[r²SCAN+rVV10] clean molybdenum (110) surface, reaction RuCpEt(CO)2 → Ru(C5H5)(CO)2* + Et* (RuCpEt(CO)2 = dicarbonyl(cyclopentadienyl)(ethyl)ruthenium), 1.12 nm² periodic slab model: Bader charge on the reacting Mo atom in the transition state = 0.52 e, Bader charge on the reacting Ru atom in the transition state = 0.58 e, Bader charge on the reacting C atom in the transition state = -0.36 e
[r²SCAN+rVV10] clean tungsten (110) surface, reaction MoCl5 → MoCl4* + Cl* at a full inhibitor layer of 1-hexyne (bound by BuCCH → C6H9* + ½ H2; 5.4 per nm²), 1.48 nm² periodic slab model (remark: an unconfirmed saddle): Bader charge on the reacting Mo atom in the transition state = 1.54 e, Bader charge on the reacting Cl atom in the transition state = -0.55 e
[r²SCAN+rVV10] a-SiO2 (4.1 OH/nm²), reaction O-H* + MoCl5 → O-MoCl4* + HCl at a full inhibitor layer of 2,2,6,6-tetramethyl-3,5-heptanedione (enol) (bound by Hthd + OH* → C11H19O2* + H2O; 1.4 per nm²), 1.45 nm² periodic slab model (remark: one patch of a glass that a learned potential made; the reference layer relaxed to a lower form; the slab has a lower form): Bader charge on the reacting Mo atom in the transition state = 2.23 e, Bader charge on the reacting Cl atom in the transition state = -0.54 e